Simulation summary

Calculations on an H atom (of a hydroxyl; nearest O at 1.016 and 1.58 Å; its O has Ga at 1.87 Å (which has 4 O), Ga at 1.89 Å (5 O)) at interstitial H (charge +1; as a hydroxyl; nearest metals Ga at 2.3 Å, Ga at 2.6 Å, In at 2.7 Å, Ga at 2.8 Å and In at 3.0 Å) in amorphous InGaZnO_x (In/Ga/Zn molar ratio 1/2/1) with HSE06 on r2SCAN geometries (remark: such values missed their lab check, which had only other elements; a learned potential made the glass) yield a C_Q (e²qQ/h) of ²H of 0.159 MHz and an asymmetry η$_Q$ of the quadrupole coupling tensor of 0.11. With LAK on r2SCAN geometries, we obtain for an H atom (of a hydroxyl; nearest O at 0.973 and 2.41 Å; its O has In at 2.24 Å (which has 6 O), In at 2.30 Å (6 O), In at 2.32 Å (5 O)) at interstitial H (charge -1; as a hydroxyl; nearest metals In at 2.6 Å, In at 3.0 Å, In at 3.0 Å, In at 3.3 Å and In at 3.3 Å) in amorphous In-Zn oxide (In:Zn = 5:1) (remark: such values missed their lab check, which had only other elements; a learned potential made the glass; the structure isn't a minimum in HSE06; it may ionize in a larger cell; metals trap two of the electrons, and in HSE06 such forms are almost never as stable as charge +1; includes a lasting rearrangement of the glass) a C_Q (e²qQ/h) of ²H of 0.279 MHz and an asymmetry η$_Q$ of the quadrupole coupling tensor of 0.01. Calculations on an H atom (neighbours Zn at 1.60 Å (which has 2 O), Zn at 1.79 Å (4 O), Zn at 2.22 Å (3 O); nearest O at 2.30 and 2.31 Å) at an O vacancy with one H 2.3 Å away (charge -1; as H on metal; the missing O was bonded to 1 In and 4 Zn; the metals nearest to the vacant site are Zn at 1.5 Å, Zn at 1.7 Å, Zn at 2.0 Å, Zn at 2.4 Å and In at 2.4 Å) in amorphous In-Zn mixed oxide with a molar In-to-Zn ratio of 1:5 with LAK on r2SCAN geometries (remark: such values missed their lab check, which had only other elements; a learned potential made the glass; it may ionize in a larger cell; metals trap two of the electrons, and in HSE06 such forms are almost never as stable as charge +1) yield a C_Q (e²qQ/h) of ²H of 0.055 MHz and an asymmetry η$_Q$ of the quadrupole coupling tensor of 0.42. With HSE06 on r2SCAN geometries, we obtain for an H atom (neighbours In at 1.80 Å (which has 4 O), In at 1.93 Å (5 O); nearest O at 2.55 and 2.72 Å) at interstitial H (charge -1; as H on metal; nearest metals In at 1.8 Å, In at 1.9 Å, Zn at 2.8 Å, Ga at 2.9 Å and Zn at 3.2 Å) in amorphous InGaZnO_x (In/Ga/Zn molar ratio 5/1/3) (remark: such values missed their lab check, which had only other elements; a learned potential made the glass; usually not the lowest form at this charge) a C_Q (e²qQ/h) of ²H of 0.072 MHz and an asymmetry η$_Q$ of the quadrupole coupling tensor of 0.19. Calculations on an H atom (neighbours In at 1.82 Å (which has 4 O), Zn at 1.98 Å (5 O); nearest O at 2.65 and 2.67 Å) at interstitial H (charge -1; as H on metal; nearest metals In at 1.8 Å, Zn at 2.0 Å, Ga at 2.7 Å, In at 2.8 Å and Zn at 2.9 Å) in amorphous InGaZnO_x (In/Ga/Zn molar ratio 3/1/2) with HSE06 on r2SCAN geometries (remark: such values missed their lab check, which had only other elements; a learned potential made the glass; usually not the lowest form at this charge; includes a lasting rearrangement of the glass) yield a C_Q (e²qQ/h) of ²H of 0.041 MHz and an asymmetry η$_Q$ of the quadrupole coupling tensor of 0.38. Calculations on an H atom (neighbours In at 1.87 Å (which has 5 O), In at 1.99 Å (5 O); nearest O at 2.45 and 2.68 Å) at an O vacancy holding two H (charge 0; as two H on metals; the missing O was bonded to 4 In; nearest metals In at 1.9 Å, In at 2.1 Å, In at 2.4 Å, In at 2.6 Å and In at 3.4 Å) in amorphous In-Zn mixed oxide with a molar In-to-Zn ratio of 2:1 with HSE06 on r2SCAN geometries (remark: such values missed their lab check, which had only other elements; a learned potential made the glass) yield a C_Q (e²qQ/h) of ²H of 0.059 MHz and an asymmetry η$_Q$ of the quadrupole coupling tensor of 0.15. With LAK on r2SCAN geometries, we obtain for an H atom (of a hydroxyl; nearest O at 0.993 and 1.67 Å; its O has Ga at 1.88 Å (which has 4 O), Zn at 1.96 Å (4 O)) at interstitial H (charge +1; as a hydroxyl; nearest metals Zn at 2.4 Å, Ga at 2.4 Å, Zn at 2.5 Å, Zn at 2.7 Å and Ga at 2.9 Å) in amorphous Ga-Zn mixed oxide with a molar Ga-to-Zn ratio of 1:2 (remark: such values missed their lab check, which had only other elements; a learned potential made the glass) a C_Q (e²qQ/h) of ²H of 0.205 MHz and an asymmetry η$_Q$ of the quadrupole coupling tensor of 0.12. Calculations on an H atom (of a hydroxyl; nearest O at 0.984 and 1.75 Å; its O has Zn at 1.92 Å (which has 4 O), In at 2.14 Å (4 O)) at interstitial H (charge -1; as a hydroxyl; nearest metals Zn at 2.4 Å, Zn at 2.4 Å, In at 2.6 Å, In at 2.7 Å and Zn at 2.7 Å) in amorphous In-Zn mixed oxide with a molar In-to-Zn ratio of 1:2 with r2SCAN (remark: such values missed their lab check, which had only other elements; a learned potential made the glass; it may ionize in a larger cell; metals trap two of the electrons, and in HSE06 such forms are almost never as stable as charge +1; includes a lasting rearrangement of the glass) yield a C_Q (e²qQ/h) of ²H of 0.230 MHz and an asymmetry η$_Q$ of the quadrupole coupling tensor of 0.07.